{"compound": "amorphous SiO₂ with a surface Si-CH₃ density of 4.1 nm⁻²", "system": "etch step (*O)2Si(CH3)2 + HF(g) → (*O)SiF(CH3)2 + *OH (HF breaking the Si-O back bond), at the Si that starts bonded to O at 1.64, O at 1.65, C at 1.84 and C at 1.85 Å, whose 1.65 Å bond breaks, 1.45 nm² cell", "method": "rev-vdW-DF2//r2SCAN+rVV10", "remark": "not checked against measurements; one patch of a glass that a learned potential made; one site of one small amorphous model", "E_ads of the reactant (negative if bound) [eV]": -0.42, "relative energy of the product at the best site found (separated reactants as zero) [eV]": -1.27}
{"compound": "clean Ge(001)-2×1", "system": "reaction SiH2Cl2(g) → SiHCl2* + H* (dissociative adsorption) at the two atoms of one dimer (bare Ge and bare Ge), 2.56 nm² cell", "method": "rev-vdW-DF2//r2SCAN+rVV10", "remark": "not checked against measurements", "reactant adsorption energy (negative if bound) [eV]": -0.40, "product energy referenced to the separated reactants [eV]": -1.32}
{"compound": "clean Si(001) 2×1", "system": "reaction BH3(g) → BH2* + H* (dissociative adsorption; BH2 goes to the Ge atom and H to the Si atom) at neighbouring atoms of two dimers in one row (bare Si and bare Ge), 2.36 nm² cell", "method": "rev-vdW-DF2//r2SCAN+rVV10", "remark": "not checked against measurements", "reactant adsorption energy (negative if bound) [eV]": -1.95, "product energy referenced to the separated reactants [eV]": -1.18}
{"compound": "Si(111):H with one H per top Si", "system": "etch step H2O2(g) → H2O (near the surface, with no covalent bond to it) + O (on its neighbour Si and the site's own Si), with the surface's Si-Si (the named bond) parted (the first reaction of H2O2 near the Si-Si back bond of (*Si)2SiF2; once the site has reacted with 1 HF), 1.15 nm² cell", "method": "HSE06-D3(BJ)//r2SCAN+rVV10 with a ωB97M-V cluster correction", "remark": "not checked against measurements", "reactant adsorption energy before reaction (negative means binding) [eV]": -0.30, "energy of reaction, separated reactants to product [eV]": -5.46}
{"compound": "bare monoclinic HfO2(001)", "system": "etch step CH3Cl(g) → CH3 (on 1 O) + Cl (on 2 Hf) (CH3Cl breaking its C-Cl bond), 1.06 nm² cell", "method": "RPBE//r2SCAN+rVV10", "remark": "not checked against measurements; the surface is metastable, as it has a lower form", "reactant adsorption energy before reaction (negative means binding) [eV]": -0.07, "energy of reaction, separated reactants to product [eV]": -0.88}
{"compound": "β-Si₃N₄(0001) with a mixed termination of 6.0 NH₂ nm⁻² and 6.0 NH nm⁻²", "system": "etch step (*N)2(*NH)SiBr + HF(g) → (*N)2(*NH)SiF + HBr(g) (HF replacing Br), 1.50 nm² cell", "method": "RPBE//r2SCAN+rVV10", "remark": "not checked against measurements", "E_ads of the reactant (negative if bound) [eV]": -0.45, "ΔE (separated reactants → separated products) [eV]": -0.74, "energy change on forming the adsorbed products from the separated reactants [eV]": -0.77, "desorption energy of the gas-phase product [eV]": 0.03}
{"compound": "bare CoO(100)", "system": "ligand transfer O* + SF4 → O-SF3* + F*, which hands F to a top Co atom (originally bonded to 5 O), 1.42 nm² cell", "method": "rev-vdW-DF2//r2SCAN+rVV10", "remark": "not checked against measurements; a surface atom is also pulled from its site", "reactant adsorption energy before reaction (negative means binding) [eV]": -1.97}
{"compound": "otherwise H-terminated Si(001)-(2×1)", "system": "reaction Ge2H6(g) → GeH3* + GeH3* (dissociative adsorption; GeH3 goes to the Si atom and GeH3 to the P atom) at the two atoms of one dimer (bare Si and bare P), 2.36 nm² cell", "method": "RPBE//r2SCAN+rVV10", "remark": "not checked against measurements", "reactant adsorption energy (negative if bound) [eV]": 0.37, "product energy referenced to the separated reactants [eV]": 0.04}